Simulation summary

Compound & Symmetry & Case & Theory & Remark & Result \\
\hline
bare α-Al2O3(0001) & - & N atom (in C4H12NSi; bonded to 2 C and Si, and to Al of the surface) of the adsorbed product of the step SiMe2(NMe2)2 → SiMe2(NMe2)* + NMe2*, coverage 0.73 per nm² & PBEsol ΔSCF on r2SCAN+rVV10 geometries & its lab check passed, but had no case like this; the product may have lower forms & N 1s core-level binding energy (CLBE, from the surface's pre-adsorption vacuum level, aligned to one measured peak) 404.75 eV \\
InP & - & Ti interstitial defect & HSE06 & a lower state may be missing; less sure for a partly filled d or f shell; this method missed its lab check & (+3/+2) level relative to the valence band maximum 0.41 eV; (+3/+2) level's depth below the conduction band minimum 1.01 eV; (+2/+1) level relative to the valence band maximum 1.21 eV; (+2/+1) level's depth below the conduction band minimum 0.21 eV \\
monoclinic HfO$_{2}$ & - & Ni on the Hf site, lowest-energy configuration for each charge state & r2SCAN & the spin is unsure; the supercell may bias an open shell's anisotropy; not checked against measurements & lowest principal value of the force dipole tensor at defect charge q = -1, Fermi level at the top of the valence band (positive when it dilates the crystal) -9.1 eV; intermediate principal double-force moment of the defect (elastic dipole, positive = expansive), charge -1, Fermi level at the top of the valence band -1.3 eV; P$_{1}$ in the -1 charge state for E$_{F}$ = E$_{v}$ (elastic dipole principal values ordered P$_{1}$ ≥ P$_{2}$ ≥ P$_{3}$, positive for dilatation of the crystal) 0.8 eV \\
Si(001)-2×1, clean, simulated with four surface dimers per cell & - & reaction AsH3(g) → AsH2* + H* (dissociative adsorption) at the two atoms of one dimer (bare Si and bare Si), 1.18 nm² surface cell & transition-state theory on HSE06-D3(BJ)//r2SCAN+rVV10 & r2SCAN+rVV10 missed its lab check on barriers & common logarithm of the rate constant in s⁻¹ for the adsorbed reactant to cross the barrier at 400 °C 8.2; common logarithm of the rate constant in s⁻¹ for the adsorbed reactant to cross the barrier at 600 °C 9.3; common logarithm of the rate constant in s⁻¹ for the adsorbed reactant to cross the barrier at 800 °C 9.9; common logarithm of the rate constant in s⁻¹ for the adsorbed reactant to cross the barrier at 1000 °C 10.4 \\
Cr + Pb system (two neutral atoms in free space) & - & lowest electronic state found, relative to the separated-atom limit & scalar-relativistic LDA & not checked against measurements & pair potential V(r) at r = 0.3 Å 10839.4 eV; pair potential V(r) at r = 0.35 Å 7192.0 eV; pair potential V(r) at r = 0.4 Å 4905.6 eV; pair potential V(r) at r = 0.45 Å 3467.0 eV; pair potential V(r) at r = 0.5 Å 2519.7 eV; pair potential V(r) at r = 0.6 Å 1378.7 eV \\
gas-phase reaction MoOF4 + SiCl(OSiH3)3 → MoOClF3 + SiF(OSiH3)3 & - & second reactant: a molecular model of a chloride; surface modeled: silica & transition-state theory with Eckart tunneling on r2SCAN-D4//ωB97X-D3(BJ) & not checked against measurements & log10 k$_{HPL}$ at 100 °C (k in cm³/molecule/s) -25.4; log10 k$_{HPL}$ at 200 °C (k in cm³/molecule/s) -23.5; log10 k$_{HPL}$ at 300 °C (k in cm³/molecule/s) -22.2; log10 k$_{HPL}$ at 400 °C (k in cm³/molecule/s) -21.3 \\
bare MgO(100) slab & - & etch step Cl2(g) → Cl (on 1 Mg) + Cl (on 1 O) (Cl2 breaking its Cl-Cl bond), 1.41 nm² surface cell & RPBE//r2SCAN+rVV10 & not checked against measurements & reactant adsorption energy (negative if bound) -0.29 eV; product energy relative to the separated reactants 0.57 eV \\
(Ca, Zr)-codoped Al$_{0.75}$Sc$_{0.25}$N in the rocksalt structure (4.17% and 4.17% of cation sites, respectively) & - & σ = 0, single SQS configuration, Al$_{32}$Sc$_{12}$Zr$_{2}$Ca$_{2}$N$_{48}$ & r2SCAN & the same calculation in r2SCAN+rVV10 missed its lab check & energy above the wurtzite phase 192.4 meV per formula unit \\
gas-phase ion-pair formation e⁻ + CH2=CHCN → CHCHCN⁺ (rearranged) + H⁻ + e⁻ & - & parent molecule: acrylonitrile & B2GP-PLYP-D3(BJ)//ωB97X-D3(BJ) & not checked against measurements & reaction threshold energy from thermochemistry at 0 K 13.16 eV \\
one Pt atom on free-standing monolayer h-BN with a divacancy & - & - & HSE06+rVV10 on r2SCAN+rVV10 geometries & not checked against measurements; assumes that the spin changes freely; leaving the opening costs more & penetration barrier through the sheet from the landing site 0.29 eV \\
tetragonal MoSi$_{2}$ & I4/mmm & free-standing (001) nanofilm (thickness 0.78 nm), 6 atomic layers thick, terminated on each side by Si 1.29 Å above the next Mo plane before relaxation, ordered top-side H adsorption at 9.7×10¹⁴ atoms/cm² & r2SCAN & not checked against measurements & [E(slab + n H) − E(slab) − (n/2) E(H$_{2}$)]/n without ZPE -0.59 eV \\
amorphous In-Ga-Zn oxide (In:Ga:Zn = 5:1:3) & - & O atom (bonded to 3 In; 3.34 Å from the defect) at an O vacancy (charge 0; the missing O was bonded to 4 In; nearest metals In at 1.7 Å, In at 1.9 Å, In at 2.1 Å, In at 2.6 Å and Zn at 3.2 Å) & r2SCAN & not checked against measurements; a learned potential made the glass; it may ionize in a larger cell; with the core hole its sign may differ & initial-state O 1s binding energy relative to the average for oxygen in the defect-free film -0.45 eV; change in the atom's initial-state O 1s binding energy on introducing the defect -0.08 eV \\
zinc-blende AlAs & F-43m & B on Al's site, neutral & HSE06 (partly with r2SCAN force constants) + T-matrix and Boltzmann transport & the same calculation in r2SCAN missed its lab check & k$_{L}$ (300 K, defect conc. 1e17 cm⁻³) 100 W m⁻¹ K⁻¹; lattice thermal conductivity at 300 K for a defect concentration of 1 × 10¹⁸ cm⁻³ 98.7 W m⁻¹ K⁻¹; phononic thermal conductivity at 300 K with 1 × 10¹⁹ defects per cubic centimetre 88.7 W m⁻¹ K⁻¹; lattice thermal conductivity at 300 K for a defect concentration of 1 × 10²⁰ cm⁻³ 55.9 W m⁻¹ K⁻¹; phonon thermal conductivity at 300 K and a defect density of 1 × 10²¹ cm⁻³ 24.3 W m⁻¹ K⁻¹ \\
the 180° domain wall on (10-10) in wurtzite Al0.667Mg0.167Ti0.167N & - & the zigzag inversion boundary IDB*, one random arrangement of 216 sites & r2SCAN+rVV10 & - & average bond length of Al in the domain interior 1.900 Å; average bond length of Mg in the domain interior 2.049 Å; average bond length of Ti in the domain interior 1.927 Å; mean Al bond length at the domain wall 1.895 Å; mean Mg bond length at the domain wall 2.053 Å; mean Ti bond length at the domain wall 1.922 Å \\
gas-phase ion-pair dissociation e⁻ + MoSF$_{3}$ → MoSF$_{2}$⁺ + F⁻ + e⁻ & - & - & CCSD(T)//ωB97X-D3(BJ) & not checked against measurements; some of this molecule's thresholds have a large triples correction & reaction threshold energy from thermochemistry at 0 K 10.16 eV \\
amorphous In-Ga-Zn oxide (In:Ga:Zn = 1:2:1) & - & O atom (bonded to 1 In, 1 Ga and 2 Zn; 3.83 Å from the defect) at interstitial H (charge -1; as a hydroxyl; nearest metals Zn at 2.3 Å, Zn at 2.4 Å, Ga at 2.5 Å, In at 2.7 Å and In at 3.0 Å) & HSE06 on r2SCAN geometries & such values missed their lab check; a learned potential made the glass; metals trap two of the electrons, and in HSE06 such forms are almost never as stable as charge +1 & ¹⁷O quadrupole coupling constant (C_Q) 3.76 MHz \\